Computed values

At the rev-vdW-DF2 level, atomic O adsorbed on Al/Rh-terminated RhAl(110) precovered with 8.9 O per nm² (surface cell area 1.01 nm²) (remark: the surface itself rearranges; the layer rearranges into a higher form than its reference, and a lower one may exist; may include a further rebuilding of the surface) shows a smallest bond length between O of the adsorbate and Al of the surface of 1.75 Å and a smallest bond length between O of the adsorbate and Rh of the surface of 2.26 Å.